First-principles data

FeCuO<sub>3</sub> (#148), (0001)-oriented surface by the study of adsorption in HSE06+D4 (starting from r²SCAN's structures) → adsorption energy of OH by HSE06+D4 1.75 eV
GaTiSi (#63), (151)-oriented surface by the study of adsorption in HSE06+D4 (starting from r²SCAN's structures) → adsorption energy of OH by HSE06+D4 -1.36 eV, adsorption energy of Cl by HSE06+D4 -1.93 eV, adsorption energy of Cl less that of OH by HSE06+D4 -0.58 eV
La2GdO3 (P-3m1), (10-12) surface by the study of adsorption in HSE06+D4 (starting from r²SCAN's structures) → adsorption energy of OH by HSE06+D4 -2.15 eV
orthorhombic W<sub>3</sub>Y<sub>2</sub>O<sub>12</sub> (#60), (100)-oriented surface by the study of adsorption in HSE06+D4 (starting from r²SCAN's structures) → adsorption energy of OH by HSE06+D4 2.10 eV